Calculated properties

We ran DFT-r2SCAN on KSrCO3F in P-6m2 (+4.5% uniaxial strain along [0001], other dimensions held) and found that its elastic strain energy is 9.288 meV per atom and its longitudinal stress in uniaxial tension (+) or compression (−) is 3.787 GPa. We ran rigid-ion Morse (force field) on rutile GeO2 in P42/mnm (+2% biaxial strain in the (100) plane) and found that its elastic strain energy is 12.00 meV per atom and its ⟨σ_∥⟩ (tension positive) is 9.987 GPa.